First-principles data

At the transition-state theory on r2SCAN+rVV10 (no better than guessing on published processes) level, the initial uptake of MoO2Cl2 after the inhibitor bis(dimethylamino)dimethylsilane (100 Pa; a layer with a one-molecule gap in each cell wherever it stays) on bare Mo(110) vs. AlN(0001) with θ(NH₂) = 0.75 and θ(NH₃) = 0.25 per top Al atom (precursor gas at 10 Pa) (remark: this method missed its lab check on sticking probabilities; first steps on ideal surfaces, not a film's selectivity; the limits are for a further step that takes 1 s or no time; this approach missed its lab check on selectivity; uptake on AlN is rough; uptake on Mo(110) is rough) shows a lower limit of log10 of the uptake rate on Mo(110) over that on AlN (250 °C) of 2.1, a lower limit of log10 of the uptake rate on Mo(110) over that on AlN (400 °C) of 2.9, a lower limit of log10 of the uptake rate on Mo(110) over that on AlN (550 °C) of 3.4, a upper limit of log10 of the uptake rate on Mo(110) over that on AlN (250 °C) of 5.4, a upper limit of log10 of the uptake rate on Mo(110) over that on AlN (400 °C) of 5.5 and a upper limit of log10 of the uptake rate on Mo(110) over that on AlN (550 °C) of 5.5.